Calculated properties

crystal; space group; theory; result
tetragonal EuLa2Si2; P4/mbm, no. 127; r²SCAN; "electric field gradient Vzz at La 12.0 ×10²¹ V/m²; ηQ(La) 0.33; La NQCC (absolute value) 59.9 MHz; highest nuclear quadrupole resonance frequency of lanthanum 12.7 MHz; electric field gradient Vzz at Eu 10.6 ×10²¹ V/m²; ηQ(Eu) 0.00"
triclinic PaBr11; P-1, no. 2; r2SCAN+rVV10 shifted to the HSE06 gap; "n(0) 2.21; high-frequency relative permittivity 4.86; index of refraction at 589 nm 2.41; optical anisotropy Δn in the long-wavelength limit 0.737; Δn at 589 nm 0.985; Abbe no. 6.4"
tetragonal V5GeB2; I4/mcm, no. 140; r²SCAN; "imaginary dielectric function ε2 (interband only) at 0.5 eV 53; imaginary dielectric function ε2 (interband only) at 0.75 eV 56; imaginary dielectric function ε2 (interband only) at 1 eV 39; imaginary dielectric function ε2 (interband only) at 1.25 eV 35; imaginary dielectric function ε2 (interband only) at 1.5 eV 30; imaginary dielectric function ε2 (interband only) at 2 eV 21"
orthorhombic MoUC2; Pnma, no. 62; r²SCAN; "avg. Bader charge (U) 1.90 e; avg. Bader charge (Mo) 1.23 e; avg. Bader charge (C) -1.56 e"